SiO2 [No. 5] was studied in HSE06, where its calculated E_gap equals 7.59 eV. Measurements on SiO2 (amorphous, fused silica) find a band gap of 9.0 eV (298 K).
Within LDA, Cu4MnSe4 [No. 121] is found to have a calculated E_gap of 0.00 eV.
LaIrSiP [No. 129] was studied in r2SCAN, where its calculated E_gap equals 0.00 eV.
TiNbC2 [No. 166] was studied in r2SCAN, where its calculated E_gap equals 0.00 eV.
BeP [No. 12] was studied in AM05 (remark: doubtful: the gap is so narrow that the bands may be crossed or inverted), where its calculated E_gap equals 0.12 eV.
6H-SiC [No. 186] (biaxial ε∥ = +2%, (11-20) plane) was studied in rMGGAC, where its calculated E_gap equals 2.45 eV. Experiment gives unstrained SiC (6H, P63mc) a band gap of 3.02 eV.
Within DSH, Zn3Al3Sb2AsSe3 [No. 8] is found to have a calculated E_gap of 1.69 eV.
Cr7Ge [No. 200] (biaxial ε∥ = +0.5%, (001) plane) was studied in HISS, where its calculated E_gap equals 0.00 eV.
Within r2SCAN, SrP4 [P21/c] is found to have a calculated E_gap of 0.43 eV.
VAl [P21/m] was studied in r2SCAN+rVV10+SOC, where its calculated E_gap equals 0.00 eV.
Within r2SCAN+D3(BJ)-ATM+SOC, Sr2ZnAl [R3m] is found to have a calculated E_gap of 0.00 eV.
SrYCuSe3 [No. 63] was studied in HSE06, where its calculated E_gap equals 1.95 eV.
Zr3Ti3Te4 [No. 38] (under uniaxial strain of +2% in the [100] direction) was studied in rVV10, where its calculated E_gap equals 0.00 eV.
InAl4P5 [No. 82] was studied in r2SCAN, where its calculated E_gap equals 2.00 eV.
Within r2SCAN, InGa3AlSb5 [No. 160] (remark: doubtful: the gap is so narrow that the bands may be crossed or inverted) is found to have a calculated E_gap of 0.12 eV.
Sr2Br3Cl [No. 115] was studied in PBEsol, where its calculated E_gap equals 4.23 eV.